First-principles data

Compound; System; Functional; Remark; Segregation energy of the most favorable segregation site, with respect to an interstitial site in bulk RuAl (negative for binding) [eV]
interstitial F at the Σ7 (321)[-111] symmetric tilt grain boundary in CsCl-type RuAl; Γ = 1/1.00 atoms/nm²; DFT (PBEsol); not checked against measurements; -2.21
F interstitial at the coincidence-site-lattice interface between RuAl(110) and N-terminated TiN(111); 1.64 nm² of interface per solute atom, surface cell ratio 13:21, relative rotation 11.3°, residual TiN strain 1.7% / -1.2%; RPBE; "not checked against measurements; an idealized interface, with no sites tried inside the TiN; a lower, rearranged form isn't counted"; -1.62